According to r2SCAN+rVV10, BrF3 [Cmc21] has a density of 3.81 g/cm³, an energy above competing phases of -32 meV/atom and a cohesive energy of 1.99 eV/atom. At the r2SCAN+rVV10 level, Rb2NaTlF6 (rubidium sodium thallium fluoride) [Fm-3m, #225] shows a density of 5.12 g/cm³ and a cohesive energy of 3.76 eV/atom. According to rev-vdW-DF2, Hg3NbF6 (mercury niobium fluoride) [P-31m, #162] has a density of 7.76 g/cm³, an energy above competing phases of -43 meV/atom and a states at Fermi level of 0.09 per eV per atom. According to DFT (r2SCAN), TiTeSe [P3m1] has a density of 5.41 g/cm³, a cohesive energy of 4.23 eV/atom and a states at Fermi level of 0.335 per eV per atom. Experimentally, TiTeSe (CdI2 type, P-3m1) has a density of 5.79 g/cm³ (X-ray diffraction). At the DFT (r2SCAN) level, TlAs (thallium arsenide) [Fm-3m, #225] shows a density of 9.33 g/cm³, a cohesive energy of 2.28 eV/atom and a states at Fermi level of 0.58 per eV per atom. According to DFT (r2SCAN), cubic perovskite CsZnF3 has a density of 5.65 g/cm³, an energy above competing phases of 42 meV/atom and a cohesive energy of 3.71 eV/atom. According to DFT (r2SCAN), intermetallic YBe2 [Fd-3m, #227] has a density of 3.89 g/cm³, an energy above competing phases of 220 meV/atom, a cohesive energy of 3.83 eV/atom and a states at Fermi level of 0.35 per eV per atom. At the r2SCAN+rVV10 level, BeWN2 (beryllium tungsten nitride) [R3m, #160] shows a density of 10.39 g/cm³ and a cohesive energy of 6.44 eV/atom. According to r2SCAN+rVV10, NaAuSe (sodium gold selenide) [Cmme, #67] has a density of 6.48 g/cm³, an energy above competing phases of 31 meV/atom and a cohesive energy of 3.21 eV/atom. According to DFT (r2SCAN), NiCuBe2 [P4/mmm] has a density of 6.37 g/cm³, a cohesive energy of 4.31 eV/atom and a states at Fermi level of 0.31 per eV per atom. According to DFT (r2SCAN), intermetallic NbW [Cmmm, #65] has a density of 13.63 g/cm³, an energy above competing phases of 34 meV/atom, a cohesive energy of 7.22 eV/atom and a states at Fermi level of 0.64 per eV per atom. According to DFT (r2SCAN), RbMgAs [P4/nmm] has a density of 3.57 g/cm³, an energy above competing phases of -116 meV/atom and a cohesive energy of 2.60 eV/atom. According to DFT (r2SCAN), ScO(OH) [R3m, #160] has a density of 3.07 g/cm³, an energy above competing phases of 39 meV/atom and a cohesive energy of 5.79 eV/atom. Measurements on ScO(OH) (orthorhombic, Cmcm) find a density of 3020 kg/m³. According to r2SCAN+D4, RhPS4 [C2/m, #12] has a density of 3.67 g/cm³ and an energy above competing phases of -3 meV/atom. According to DFT (r2SCAN), intermetallic Y2Hg3Pb3 [Pmmm, #47] has a density of 11.27 g/cm³, an energy above competing phases of 2 meV/atom, a cohesive energy of 2.67 eV/atom and a states at Fermi level of 0.43 per eV per atom. According to DFT (r2SCAN), Cs2PbGeCl6 [R3, #146] has a density of 3.76 g/cm³, an energy above competing phases of 24 meV/atom and a cohesive energy of 3.22 eV/atom. According to DFT (r2SCAN), UTc2Si (uranium technetium silicide) [Fm-3m, #225] has a density of 11.81 g/cm³, a cohesive energy of 5.91 eV/atom and a states at Fermi level of 0.804 per eV per atom. At the r2SCAN+rVV10 level, Hg3SiS2F6 [P-3m1, #164] shows a density of 6.59 g/cm³, an energy above competing phases of 53 meV/atom and a cohesive energy of 3.53 eV/atom. In experiments on Hg3SiS2F6 (β, hexagonal), the density is 6.73 g/cm³ (direct experimental density). At the r2SCAN+rVV10 level, H2OF3 [P2] shows a density of 1.87 g/cm³, an energy above competing phases of 20 meV/atom and a cohesive energy of 2.84 eV/atom. At the r2SCAN+rVV10 level, Na2HfSe3 (sodium hafnium selenide) [Fddd, #70] shows a density of 5.53 g/cm³, an energy above competing phases of 5 meV/atom and a cohesive energy of 4.37 eV/atom. At the r2SCAN+rVV10 level, HgZn2S3 [P61] shows a density of 5.58 g/cm³, an energy above competing phases of 25 meV/atom and a cohesive energy of 2.93 eV/atom. According to r2SCAN+rVV10, NaSb3O4Cl2 [Amm2, #38] has a density of 5.21 g/cm³, an energy above competing phases of 11 meV/atom and a cohesive energy of 3.91 eV/atom. According to DFT (r2SCAN), LiBe2GaS4 (lithium beryllium gallium sulfide) [I-4, #82] has a density of 2.77 g/cm³, an energy above competing phases of 35 meV/atom and a cohesive energy of 4.15 eV/atom. At the vdW-DF3-opt2 level, Cs2AgBr4 [I4/mmm] shows a density of 4.55 g/cm³, an energy above competing phases of 21 meV/atom and a states at Fermi level of 0.46 per eV per atom.